Computed values

According to r²SCAN+rVV10, C₁₂H₂₂Er₂O₂₃ (P1) has a bulk over shear modulus of 2.28, a longitudinal sound speed of 4.81 km/s, a transverse sound speed of 2.53 km/s, a mean sound speed of 2.83 km/s, a Debye temperature of 405 K and a minimum lattice thermal conductivity of 1.3 W/(m K). At the r2SCAN level, CaYCuZn (P4mm) (remark: metallic, and in good metals electrons carry most of the heat) shows a bulk over shear modulus of 1.75, a longitudinal sound speed of 4.30 km/s, a transverse sound speed of 2.45 km/s, a mean sound speed of 2.72 km/s, a Debye temperature of 287 K and a minimum lattice thermal conductivity of 0.64 W/(m K). According to r2SCAN, Sr₂AuO₂F (R-3m) has a bulk over shear modulus of 4.58, a longitudinal sound speed of 3.48 km/s, a transverse sound speed of 1.43 km/s, a mean sound speed of 1.62 km/s, a Debye temperature of 180 K and a minimum lattice thermal conductivity of 0.49 W/(m K). According to r²SCAN+rVV10, TlAgTeO₃ (Iba2) has a bulk over shear modulus of 2.71, a longitudinal sound speed of 2.49 km/s, a transverse sound speed of 1.24 km/s, a mean sound speed of 1.39 km/s, a Debye temperature of 160 K and a minimum lattice thermal conductivity of 0.41 W/(m K). According to r²SCAN+U, MgTaMoO₆ (P4₂nm) has a bulk over shear modulus of 1.99, a longitudinal sound speed of 7.05 km/s, a transverse sound speed of 3.87 km/s, a mean sound speed of 4.32 km/s, a Debye temperature of 574 K and a minimum lattice thermal conductivity of 1.6 W/(m K). According to r2SCAN, niobium diantimonide (C2/m) (remark: metallic, and in good metals electrons carry most of the heat) has a bulk over shear modulus of 1.38, a longitudinal sound speed of 4.98 km/s, a transverse sound speed of 3.02 km/s, a mean sound speed of 3.34 km/s, a Debye temperature of 350 K and a minimum lattice thermal conductivity of 0.76 W/(m K). According to r²SCAN+rVV10, CuIn₅Se₄S₄ (P-42m) has a bulk over shear modulus of 2.07, a longitudinal sound speed of 3.59 km/s, a transverse sound speed of 1.94 km/s, a mean sound speed of 2.17 km/s, a Debye temperature of 219 K and a minimum lattice thermal conductivity of 0.48 W/(m K). At the r2SCAN level, ScRuRhSi₂ (I-4m2) (remark: metallic, and in good metals electrons carry most of the heat) shows a bulk over shear modulus of 2.03, a longitudinal sound speed of 6.70 km/s, a transverse sound speed of 3.65 km/s, a mean sound speed of 4.07 km/s, a Debye temperature of 486 K and a minimum lattice thermal conductivity of 1.3 W/(m K). According to r2SCAN, BaSr11Al4O16F4 (P422) has a bulk over shear modulus of 1.63, a longitudinal sound speed of 6.05 km/s, a transverse sound speed of 3.52 km/s, a mean sound speed of 3.90 km/s, a Debye temperature of 478 K and a minimum lattice thermal conductivity of 1.2 W/(m K). At the r2SCAN level, Hf3CuC (Cmcm) (remark: metallic, and in good metals electrons carry most of the heat) shows a bulk over shear modulus of 1.82, a longitudinal sound speed of 4.70 km/s, a transverse sound speed of 2.65 km/s, a mean sound speed of 2.94 km/s, a Debye temperature of 345 K and a minimum lattice thermal conductivity of 0.86 W/(m K). According to r2SCAN, HfMoCr (Imma) (remark: metallic, and in good metals electrons carry most of the heat) has a bulk over shear modulus of 2.50, a longitudinal sound speed of 4.67 km/s, a transverse sound speed of 2.39 km/s, a mean sound speed of 2.67 km/s, a Debye temperature of 311 K and a minimum lattice thermal conductivity of 0.80 W/(m K). At the r²SCAN+rVV10 level, CuP₄S₃I (Cmce) shows a bulk over shear modulus of 1.60, a longitudinal sound speed of 2.98 km/s, a transverse sound speed of 1.74 km/s, a mean sound speed of 1.93 km/s, a Debye temperature of 199 K and a minimum lattice thermal conductivity of 0.43 W/(m K).